Calculated properties

MACE-MPA-0 (machine-learned potential) predicts that a (001) slab of CaMn4Ge6 (calcium manganese germanide) in I-42m (8.7 Å thick film) has a surface energy of 1.17 J/m².
r2SCAN gives intermetallic Ti5Ga in P2/m a density of states within about 0.4 eV of the Fermi level of 1.181 states/eV per atom.
r2SCAN gives a (101) slab of VRu3Ge2 (vanadium ruthenium germanide) in P4/mmm (11.3 Å thick film) a surface energy of 2.10 J/m².
r2SCAN gives a neutral tin monovacancy (V_Sn) in Cd4 Ge1 O8 Sn1 in F-43m (56 atoms per supercell) (remark: doubtful: the run may have ended in a false, metastable or unconverged electronic or spin state) a net spin moment of the cell of 4 μB and a largest spin moment on one atom of 0.601 μB.
PBEsol predicts that Ta5MoMn2Ga4C4 in P3m1 (middle pair) (remark: doubtful: the reference from which the result counts may be unsound) has an interaction energy of the pair (negative for attraction) of -0.009 eV.
HSE06 predicts that the (001) surface of TaNi in P4/nmm (11.5 Å film) has a work function of 4.62 eV.
r2SCAN predicts that selenium at the chlorine position (Se_Cl) in FrCdCl3 (francium cadmium chloride) in P63/mmc (site fraction 1/18) has a theoretical widest gap near the Fermi level of 2.661 eV and a theoretical gap between filled and empty levels of 0.868 eV.
r2SCAN predicts that a (110) slab of intermetallic W4Mo3 in C2/m (8.6 Å thick film) has a surface energy of 3.64 J/m².